First-principles data

At the HSE level, Ba4SiGe3N8 (P-4) shows a theoretical band gap of 3.6 eV.
According to r²SCAN, the (010) surface of Zn2SnSiN4 (Pmn21) (11.2 Å film) has an electron affinity of 3.8 eV.
According to SOGGA, a Ge-on-Ga substitution (site 1 of 3) in Ga4ZnAu3La2 (P-4m2) (1 in 16) (remark: doubtful: it includes the strain energy of another functional's geometry) has a substitution energy of 0.2 eV.
According to HSE, a Pd-on-Ni substitution (next to 3 Al, 1 Cu, 3 Ni and 4 Ti) in Al2CuNi3Ti2 (P3m1) (1 in 12) has a substitution energy of -0.3 eV.
According to MACE-MPA-0 (machine-learned potential), Bi2NiZr4(101) surface (I4/mcm) (9.2 Å film) has a surface energy of 1.3 J/m2.
According to r²SCAN, a neutral Li vacancy defect (site 1 of 2) in ThCaLi2Te4 (P2/m) (32-atom cell) has a mean outward shift of the defect site's first shell of neighbours of 0.038 Å and a largest shift of a host atom of 0.060 Å.
At the r2SCAN+D4 level, a neutral F vacancy defect (site 1 of 3) in CuSiF6 (P-1) (32-atom cell, from the pure elements) (remark: doubtful) shows a formation energy of 3.6 eV.
At the r2SCAN+rVV10 level, ordered Sc2LiAl1.5Ga0.5 (Amm2) shows a theoretical band gap of 0.0 eV.
At the mTASK level, the (110) surface of ScIrCoSn (F-43m) (8.9 Å film) shows a work function of 3.5 eV.
At the r²SCAN level, InPt2Hf2Sb (I-42d) shows a hole mass (harmonic mean over directions) of 0.392 m_e, a shear modulus (Hill average) of 68.70 GPa, a Young's modulus (Hill average) of 178.9 GPa, an elastic constant C11 of 228.2 GPa, an elastic constant C12 of 112.2 GPa and an elastic constant C13 of 111.8 GPa.
According to EAM (force field), Au2Pd6Zr(100) surface (C2/m) (8.4 Å film) has a surface energy of 1.5 J/m2.
At the r2SCAN+D3(BJ)-ATM level, a Cd-on-Zn substitution (next to 3 In and 6 La) in InZnLa (P31m) (1 in 9) shows a substitution energy of 0.1 eV.